DFT results

| Formula | Symmetry | Case | Functional | Remark | Result |
|---|---|---|---|---|---|
| potassium metasilicate (K2SiO3) | No. 63 | - | r²SCAN | doubtful | hole mass (harmonic mean over directions) 1.644 m_e |
| InGaAlAs3 | No. 6 | - | GGA-PBEsol | - | hole mass (harmonic mean over directions) 0.084 m_e; energy of mixing from In2AlAs3 and Ga2AlAs3 in the Pm structure 7.110 meV/atom |
| Mg5CdSe4S2 | Cm | - | LDA | - | hole mass (harmonic mean over directions) 0.557 m_e; energy of mixing from Cd3Se2S and Mg3Se2S in the Cmc21 structure 2.542 meV/atom |
| I-copper tungsten sulfide | No. 121 | - | PBE+D3(BJ) | - | hole mass (harmonic mean over directions) 0.938 m_e |
| Li3PSeS3 | No. 8 | - | LDA | doubtful | hole mass (harmonic mean over directions) 1.204 m_e |
| pyrite-type magnesium ditelluride | - | - | GLLB-SC | - | hole mass (harmonic mean over directions) 0.622 m_e |
| Cs2HF | No. 166 | - | GGA-PBE | doubtful | hole mass (harmonic mean over directions) 6.189 m_e; shear modulus (Hill average) 8.09 GPa; Young's modulus (Hill average) 20.35 GPa; elastic constant C11 24.20 GPa; elastic constant C12 8.53 GPa; elastic constant C13 9.27 GPa |
| ordered Ge0.5Si0.5O2 | No. 20 | - | GGA-PBE | - | hole mass (harmonic mean over directions) 2.641 m_e |
| zirconium oxide (ZrO2) | No. 137 | - | GGA-PBEsol | doubtful | hole mass (harmonic mean over directions) 1.494 m_e |
| ordered In0.5Ga0.5Se | No. 6 | - | LDA | doubtful: the gap is so narrow that the bands may be inverted | hole mass (harmonic mean over directions) 0.085 m_e |
| 1T-SnSSe | - | isolated sheet, 4 layers thick | PBE+D3 | - | hole mass (harmonic mean over directions) 0.406 m_e |
| ordered SnS1.5Se0.5 | No. 12 | - | PBE+D3(BJ) | doubtful | hole mass (harmonic mean over directions) 0.426 m_e |
| Zn5S3SeTe | Imm2 | - | PBEsol+D3(BJ) | doubtful | hole mass (harmonic mean over directions) 0.483 m_e |
| sodium orthoantimonate (Na3SbO4) | No. 13 | - | LAK | doubtful | hole mass (harmonic mean over directions) 3.466 m_e |
| VCoNiSi3 | No. 160 | - | PW91 | doubtful | hole mass (harmonic mean over directions) 1.508 m_e |
| Ag6AsPS6 | R3 | - | GGA-PBEsol | - | hole mass (harmonic mean over directions) 0.515 m_e |
| ordered Ba0.5Sr0.5Zr0.5Ti0.5O3 | No. 25 | - | GGA-PBEsol | doubtful | hole mass (harmonic mean over directions) 1.244 m_e |
| AgNaTiO3 | No. 15 | - | AM05 | - | hole mass (harmonic mean over directions) 1.903 m_e |
| GeSeS | Cc | - | GLLB-SC | doubtful | hole mass (harmonic mean over directions) 2.170 m_e |
| SnGe2SeTe2 | No. 156 | - | LDA | doubtful | hole mass (harmonic mean over directions) 0.098 m_e |
| ordered InSe0.75S0.25 | No. 8 | - | r²SCAN+D3(BJ) | - | hole mass (harmonic mean over directions) 0.263 m_e |
| BN | P-6m2 | sheet, 2 layers | GGA-PBEsol | - | hole mass (harmonic mean over directions) 1.288 m_e |
| In4GaBP3As3 | No. 8 | - | r²SCAN+D4 | - | hole mass (harmonic mean over directions) 0.106 m_e |
| 3R-molybdenum(IV) sulfide | - | isolated sheet, 2 layers thick | PBE+D2 | - | hole mass (harmonic mean over directions) 0.968 m_e |
| HfSn2S5Se | No. 8 | - | r²SCAN+D3(BJ) | doubtful | hole mass (harmonic mean over directions) 0.739 m_e |
| ordered InTe0.5Se0.5 | No. 8 | isolated sheet, 1 monolayer | r²SCAN+rVV10 | - | hole mass (harmonic mean over directions) 3.518 m_e |
| ordered Mg0.5Cd0.5PbO2 | No. 107 | - | r²SCAN+rVV10 | - | hole mass (harmonic mean over directions) 1.097 m_e |
| W2TeMoO12 | Pmmm | - | GGA-PBE | doubtful: the gap is so narrow that the bands may be inverted | hole mass (harmonic mean over directions) 1.780 m_e |
| MoSeTe | No. 186 | - | r²SCAN+rVV10 | - | hole mass (harmonic mean over directions) 1.088 m_e |
| GeSb2Se4 | No. 160 | - | r²SCAN+rVV10 | doubtful: the gap is so narrow that the bands may be inverted | hole mass (harmonic mean over directions) 0.189 m_e |
| Cd12S9Te2Se | No. 157 | - | r²SCAN | - | hole mass (harmonic mean over directions) 0.340 m_e; energy of mixing from Cd4S3Se and Cd4S3Te in the P3m1 structure -0.809 meV/atom |
| zinc silicate (Zn2SiO4) | No. 55 | - | LDA | - | hole mass (harmonic mean over directions) 1.139 m_e |